Task: estimate the r²SCAN+rVV10 with HSE06 band edges result for the Os(0001)–lithiophosphate-structured Li3PO4(110) interface.
Answer: φBn 4.59 eV